beta-cobalt was studied in TM, where its calculated band gap E_g equals 0.00 eV. Measurements on it find a band gap of 0 eV (A1, metallic, no gap).